At the r2SCAN level, Ni$_{2}$PtAl [P4/mmm, No. 123] shows a nearest neighbours (Ni–Ni) of 2.57 Å and a nearest neighbours (Pt–Al) of 2.57 Å. According to r2SCAN, PtCu4Au [Immm] has a nearest neighbours (Cu–Cu) of 2.39 Å and a nearest neighbours (Pt–Au) of 2.69 Å. At the r2SCAN+rVV10 level, Fr2HgCl2F2 [I4/mmm] shows a nearest neighbours (Hg–F) of 2.47 Å, a nearest neighbours (Hg–Cl) of 2.48 Å and a nearest neighbours (Fr–F) of 3.16 Å. At the r2SCAN+rVV10 level, Hg$_{3}$HfS$_{2}$Cl$_{6}$ [P2$_{1}$/c, No. 14] shows a nearest neighbours (Hg–S) of 2.39 Å and a nearest neighbours (Hf–Cl) of 2.45 Å. At the r2SCAN+U+rVV10 level, Pb$_{2}$MnSnBr$_{8}$ [P2/m, No. 10] shows a nearest neighbours (Mn–Br) of 2.70 Å, a nearest neighbours (Sn–Br) of 2.94 Å and a nearest neighbours (Pb–Br) of 3.00 Å. At the r2SCAN level, Sr$_{2}$Pt$_{4}$CuAl$_{3}$ [P$\bar{4}$m2, No. 115] shows a nearest neighbours (Pt–Al) of 2.50 Å, a nearest neighbours (Pt–Cu) of 2.56 Å and a nearest neighbours (Sr–Pt) of 3.30 Å. At the r2SCAN level, ScRhPtGa [I-4m2] shows a nearest neighbours (Rh–Ga) of 2.73 Å, a nearest neighbours (Sc–Pt) of 2.73 Å and a nearest neighbours (Sc–Rh) of 2.73 Å. At the r2SCAN level, Sc$_{3}$AuSi$_{3}$ [C2/m, No. 12] shows a nearest neighbours (Si–Si) of 2.34 Å, a nearest neighbours (Au–Si) of 2.46 Å and a nearest neighbours (Sc–Si) of 2.76 Å. According to r2SCAN, Sr$_{2}$CePuO$_{6}$ [P2$_{1}$/c, No. 14] has a nearest neighbours (Pu–O) of 2.22 Å, a nearest neighbours (Ce–O) of 2.25 Å and a nearest neighbours (Sr–O) of 2.52 Å. At the r2SCAN level, V$_{3}$W$_{5}$ [Im$\bar{3}$m, No. 229] shows a nearest neighbours (V–W) of 2.68 Å and a nearest neighbours (W–W) of 2.68 Å. According to r2SCAN, BaTiIr [P4/nmm, No. 129] has a nearest neighbours (Ti–Ir) of 2.52 Å and a nearest neighbours (Ba–Ir) of 3.46 Å. At the r2SCAN level, Ta$_{4}$VSi$_{3}$ [I4/mcm, No. 140] shows a nearest neighbours (Si–Si) of 2.47 Å, a nearest neighbours (V–V) of 2.47 Å, a nearest neighbours (V–Si) of 2.53 Å and a nearest neighbours (Ta–Si) of 2.62 Å.